compound; space group; case; method; remark; result
4H-SiC; P63mc, no. 186; nearest-neighbor P(Si)–F(C) pair, in its lowest form at each charge; DD-r2SCAN; not checked against measurements; "V_rel (q = 0) 5.6 Å^3; strain derivative of the formation energy in charge state 0 under tensile biaxial strain in the (001) plane 30 meV/%; dE_f/dε for uniaxial stress ∥ [100] (ε > 0 in tension, q = 0, min. over orientations) -75 meV/%; highest slope of formation energy vs. tensile strain among defect orientations, uniaxial stress along [100], charge 0 160 meV/%"
zinc-blende SiGe; F-43m; Ru on Si's site, an ordered alloy, in its lowest form at each charge; HSE06; "the same atoms are lower as another defect; not checked against measurements"; "V_rel (q = -1, EF = VBM) -0.3 Å^3; defect relaxation volume in charge state -1 at EF = E_CBM 2.5 Å^3; (dE_f/dε_∥)_min over orientations, (001) biaxial strain, tension positive, q = -1, EF = E_VBM -36 meV/%; biaxial strain coefficient of the defect formation energy ((001) plane, tensile positive), highest value over all orientations, charge state -1, Fermi energy at the valence-band edge 22 meV/%; dE_f/dε for uniaxial stress ∥ [110] (ε > 0 in tension, q = -1, EF = E_VBM, min. over orientations) -59 meV/%; max. dE_f/dε over orientations (uniaxial stress ∥ [110], tensile ε > 0, q = -1, EF = E_VBM) 24 meV/%"
wurtzite AlN; P63mc; B on Al's site next to a vacancy of Al, in its lowest form at each charge; HSE06; not checked against measurements; "V_rel (q = -3, EF = VBM) -3.1 Å^3; defect relaxation volume in charge state -3 at EF = E_CBM -24.1 Å^3; change in formation energy per unit tensile biaxial strain in the (001) plane for charge state -3 with the Fermi level at the valence band maximum -351 meV/%; dE_f/dε for uniaxial stress ∥ [100] (ε > 0 in tension, q = -3, EF = E_VBM, min. over orientations) -165 meV/%; max. dE_f/dε over orientations (uniaxial stress ∥ [100], tensile ε > 0, q = -3, EF = E_VBM) -98 meV/%"
β-Si3N4; P63/m; Mg on Si's site next to O on N's site, in its lowest form at each charge; HSE06; not checked against measurements; V_rel (q = 0) 7.9 Å^3
zinc oxide ZnO; -; nearest-neighbor Vac(Zn)–Na(Zn) pair, in the lowest form on its migration path; HSE06; "the pair may not be bound; a rival form or path lies close; not checked against measurements"; "V_rel (q = -3, EF = VBM) 9.1 Å^3; defect relaxation volume in charge state -3 at EF = E_CBM 1.3 Å^3"
magnesium oxide MgO; -; point defect C(O), in its lowest form at each charge; DD-r2SCAN; not checked against measurements; "V_rel (q = -1, EF = VBM) 9.7 Å^3; defect relaxation volume in charge state -1 at EF = E_CBM -0.7 Å^3"
Si; -; point defect Mn(Si), in its lowest form at each charge; HSE06; -; "V_rel (q = -1, EF = VBM) 5.9 Å^3; defect relaxation volume in charge state -1 at EF = E_CBM 8.7 Å^3; (dE_f/dε_∥)_min over orientations, (001) biaxial strain, tension positive, q = -1, EF = E_VBM -126 meV/%; biaxial strain coefficient of the defect formation energy ((001) plane, tensile positive), highest value over all orientations, charge state -1, Fermi energy at the valence-band edge -5 meV/%; dE_f/dε for uniaxial stress ∥ [110] (ε > 0 in tension, q = -1, EF = E_VBM, min. over orientations) -59 meV/%; max. dE_f/dε over orientations (uniaxial stress ∥ [110], tensile ε > 0, q = -1, EF = E_VBM) -2 meV/%"
alpha-quartz SiO2; P3221, no. 154; nearest-neighbor C(Si)–B(Si) pair, in its lowest form at each charge; DD-r2SCAN; not checked against measurements; V_rel (q = 0) -9.7 Å^3
α-CaF2; -; point defect F(i), in its lowest form at each charge; DD-r2SCAN; not checked against measurements; "V_rel (q = -1, EF = VBM) 8.1 Å^3; defect relaxation volume in charge state -1 at EF = E_CBM -3.2 Å^3; change in formation energy per unit tensile biaxial strain in the (001) plane for charge state -1 with the Fermi level at the valence band maximum -69 meV/%; dE^f/dε under [110] uniaxial tension, charge state -1, EF = EV -19 meV/%"
baddeleyite-type HfO2; -; point defect In(i), in the lowest form on its migration path; r2SCAN; "a rival form or path lies close; not checked against measurements"; "V_rel (q = +3, EF = VBM) 14.1 Å^3; defect relaxation volume in charge state +3 at EF = E_CBM 16.7 Å^3"
alpha-Al2O3; -; point defect F(O), in its lowest form at each charge; DD-r2SCAN; not checked against measurements; "V_rel (q = +1, EF = VBM) 1.5 Å^3; defect relaxation volume in charge state +1 at EF = E_CBM 9.5 Å^3; change in formation energy per unit tensile biaxial strain in the (001) plane for charge state +1 with the Fermi level at the valence band maximum 48 meV/%; dE_f/dε for uniaxial stress ∥ [100] (ε > 0 in tension, q = +1, EF = E_VBM, min. over orientations) -6 meV/%; max. dE_f/dε over orientations (uniaxial stress ∥ [100], tensile ε > 0, q = +1, EF = E_VBM) 28 meV/%"
hexagonal close-packed Ti; -; nearest-neighbor Vac(Ti)–Si(Ti) pair, in the lowest form on its migration path; RPBE; "a rival form or path lies close; the same calculation in PBEsol missed its lab check"; V_rel -14.1 Å^3
Al2Ca; Fd-3m; interstitial C; r2SCAN; -; "ΔV_rel, 192-site supercell 9.1 Å^3; shortest defect–Al distance 1.98 Å; Bader charge on the C point-defect atom -2.93 e"
Ni; Fm-3m, no. 225; point defect H(i), ferromagnetic, another low site, H next to 4 Ni, 1.54 Å from the nearest ideal Ni site; RPBE; rough, from a coarse k-mesh; V_rel 3.2 Å^3
diamond (C); -; point defect Ru(C), in its lowest form at each charge; HSE06; -; "V_rel (q = +1, EF = VBM) 12.2 Å^3; defect relaxation volume in charge state +1 at EF = E_CBM 13.0 Å^3; (dE_f/dε_∥)_min over orientations, (001) biaxial strain, tension positive, q = +1, EF = E_VBM -657 meV/%; biaxial strain coefficient of the defect formation energy ((001) plane, tensile positive), highest value over all orientations, charge state +1, Fermi energy at the valence-band edge -571 meV/%; dE_f/dε for uniaxial stress ∥ [110] (ε > 0 in tension, q = +1, EF = E_VBM, min. over orientations) -325 meV/%; max. dE_f/dε over orientations (uniaxial stress ∥ [110], tensile ε > 0, q = +1, EF = E_VBM) -283 meV/%"
β-Ga2O3; C2/m; F on O's site next to interstitial H, in its lowest form at each charge; r2SCAN; not checked against measurements; "V_rel (q = 0) 7.0 Å^3; strain derivative of the formation energy in charge state 0 under tensile biaxial strain in the (001) plane -39 meV/%; strain coefficient of the formation energy for uniaxial stress along [100], tension positive, charge state q = 0 -30 meV/%"